Within rev-vdW-DF2//r2SCAN+rVV10, the reaction O-H* + AlMe3 → O-AlMe2* + CH4 (first ligand exchange) on hydroxylated (001) surface of anatase TiO$_{2}$, bearing 4.7 terminal OH groups per square nanometre (A = 1.28 nm² per surface cell) (remark: r2SCAN+rVV10 missed its lab check on barriers; other bonds change too) is found to have a reverse activation energy from the adsorbed products of 1.29 eV. Within ωB97M-V//ωB97X-D3(BJ), gaseous GaH(NMe2) (name: (dimethylamido)hydridogallium) (remark: not checked against measurements) is found to have a vertical ionization potential of 7.74 eV, a first adiabatic ionization energy of 6.53 eV, an E(neutral) − E(anion) with both at the neutral equilibrium geometry of 0.83 eV, an adiabatic electron affinity E$_{ea}$ of 1.36 eV and a vertical electron detachment energy of the anion of 1.70 eV. Within HSE06 on r2SCAN+rVV10 geometries, tetragonal (P42/nmc) Hf0.5Zr0.5O2 with Cd on 3.12% of the cation sites and compensating vacancies on 1.56% of the O sites (stress-free, one quasi-random Zr16Hf15CdO63 cell) (remark: the same calculation in r2SCAN+rVV10 missed its lab check) is found to have a total energy difference with respect to the polar Pca2_1 polymorph of 40.2 meV per formula unit. The etch step (*Si)(*SiH)SiF2 + HF(g) + NH3(g) → (*Si)SiF3 + *SiH2 + NH3(g) (HF breaking the Si-Si chain bond, with NH3 as the proton's relay; once the site has reacted with 1 HF) on Si(110), with one H on each top Si atom (1.25 nm² cell) was studied in RPBE//r2SCAN+rVV10 (remark: not checked against measurements), where its simultaneous adsorption energy of both reactant molecules (below zero when bound) equals -0.51 eV, its energy of the separated products relative to the separated reactants equals -0.18 eV, its energy of the adsorbed products relative to the separated reactants equals -0.12 eV and its E$_{des}$ of the gaseous product equals -0.06 eV. a free-standing (100) film of 6 cation layers cut from β (C2/m) Ga2O3 (indexed on a 12.2 × 3.0 × 5.8 Å cell, 2×1 cell, bare) was studied in r2SCAN+rVV10 (remark: not checked against measurements; the k-mesh can miss a band edge), where its EA (bulk band edge, mean of both faces) equals 4.38 eV. Within PBEsol, Co at the Σ13 (320)[001] symmetric tilt grain boundary in fcc Cu (substituting for Cu, 1.45 solute atoms per nm²) (remark: the solute's site lies off the boundary plane) is found to have a magnetic moment at the Co solute site of 1.57 Bohr magnetons. Within DD-RSH-CAM, cobalt at the silicon position in sinoite (Si$_{2}$ON$_{2}$) is found to have a shortest Co–N bond length, q = -4 of 2.01 angstrom and a displacement of Co from the lattice site in charge state -4 of 0.43 angstrom. Within HSE06, polar orthorhombic (Pca21) Hf0.5Zr0.5O2 with Al on 6.25% of the cation sites, compensating vacancies on 1.56% of the O sites and uncompensated vacancies on 3.12% of the O sites (stress-free, one quasi-random Hf15Zr15Al2O61 cell, single domain, axis 1 the long one and 3 along the polarization as counted from fluorite) (remark: not checked against measurements) is found to have an elastic stiffness coefficient c11 (Voigt notation) of 320 GPa, an elastic stiffness coefficient c22 (Voigt notation) of 382 GPa, an elastic stiffness coefficient c33 (Voigt notation) of 373 GPa, an elastic stiffness coefficient c23 (Voigt notation) of 123 GPa, an elastic stiffness coefficient c13 (Voigt notation) of 88 GPa and an elastic stiffness coefficient c12 (Voigt notation) of 121 GPa. the isolated neutral P–Br diatomic system (lowest-energy spin-unrestricted solution found) was studied in scalar-relativistic CCSD(T) (remark: unlike r2SCAN's), where its difference between the numbers of majority- and minority-spin electrons at 0.6 Å equals 2. Within ωB97X-D3(BJ), the reactant-complex minimum on the gas-phase potential energy surface for Si(CH$_{3}$)$_{3}$(OCH$_{3}$) + Si(O)(OSiH$_{3}$)$_{3}$ → Si(CH$_{3}$)$_{3}$(OCH$_{2}$) + Si(OH)(OSiH$_{3}$)$_{3}$ (doublet; second reactant: a molecular model of a non-bridging oxygen, which is an Si-O radical; surface modeled: silica) is found to have a length of the C–H bond that is cleaved in the reaction of 1.10 angstrom, a bond order (Mayer) of the C–H bond broken on going from reactants to products of 0.96, a r(O–H) for the bond made in the reaction of 2.99 angstrom and an O-H Mayer bond order (bond formed by the reaction) of 0.00. Interstitial hydrogen diffusion in W$_{2}$C (No. 162) (excluding tunneling effects, slowest principal axis of D, parallel to [001]) was studied in r2SCAN+rVV10 + harmonic transition-state theory on rescaled r2SCAN geometries and vibrations (remark: not checked against measurements; most of the impurity would be trapped at vacancies, so a measured diffusivity would be lower; reaching this path from the most stable site may cost more), where its base-10 logarithm of the diffusivity D (m²/s) at 100 °C equals -20.7, its base-10 logarithm of the diffusivity D (m²/s) at 400 °C equals -14.3, its base-10 logarithm of the diffusivity D (m²/s) at 800 °C equals -11.5, its apparent activation energy of the diffusion coefficient at 400 °C equals 1.03 eV and its common logarithm of the diffusion frequency factor D₀ in m²/s at 400 °C equals -6.6. the gas-phase dissociative ionization e⁻ + SnH2(NMe2)2 → SnH2(NMe2)⁺ + NMe2 + 2 e⁻ was studied in PBE0-D3(BJ)//ωB97X-D3(BJ) (remark: not checked against measurements), where its thermochemical threshold E$_{th}$(0 K) equals 8.95 eV. Within PBEsol on r2SCAN geometries, C on O's site (0.8 Å outside the electrode's outer plane; nearest its centre are C at 0.0 Å, N at 1.3 Å and Ti at 1.9 Å) in a stack of monoclinic ZrO2(010) between TiN(001) electrodes with 5.5 more O per nm² (remark: atoms' shifts narrowly missed their lab check; one small model of the interface; includes a wider rearrangement of the stack; atoms move off their sites) is found to have an initial-state N 1s BE with the defect minus that without it, for one atom 1.3 Å from the defect center of 0.88 eV, an initial-state Ti 2p BE with the defect minus that without it, for one atom 1.9 Å from the defect center of -1.42 eV, an initial-state Ti 2p BE with the defect minus that without it, for one atom 2.1 Å from the defect center of -0.66 eV, an initial-state Zr 3d BE with the defect minus that without it, for one atom 2.4 Å from the defect center of 0.03 eV, an initial-state Ti 2p BE with the defect minus that without it, for one atom 2.6 Å from the defect center of -0.04 eV and an initial-state O 1s BE with the defect minus that without it, for one atom 2.6 Å from the defect center of -0.28 eV. Silicon at the nitrogen position in w-AlN (total magnetic moment 1 μB for q = +4 and 2 μB for q = +3) was studied in DD-r2SCAN + one-dimensional multiphonon theory with HSE06 coupling (remark: it has rearranged away from the named sites; one charge is never the lowest (negative U); an unsure charge correction; one vibration describes it poorly; from an extrapolated curve; the repulsion is overstated; such values missed their lab check badly, and real capture can be far faster), where its hole capture cross section by direct multiphonon emission at 300 K for the defect in charge state +3 equals 2.8e-22 cm². Within r2SCAN with HSE06 band edges, interstitial arsenic in ordered Sc$_{0.125}$Al$_{0.875}$N (No. 8) (ordered phase of the alloy) (remark: a lower state may be missing; the guest may have taken a host atom's site) is found to have a lower limit of the stable charge states of -3 e. Within HISS, interstitial H near the interface of Al2O3 on Al0.25Ga0.75N(0001) (1.4 Å into the amorphous Al2O3 from interface 1, the Ga face, (0001), of Al0.25Ga0.75N against Al2O3, bonded to 1 H at charge +1, bonded to 1 Al + 1 Ga at charge -1) (remark: one site in one model; the defect moves or rebonds away from this site; its depth differs with its charge; the same calculation in HSE06 missed its lab check) is found to have a Hubbard U of the defect level, U_eff, with q = 0 as the middle charge state of -0.63 eV.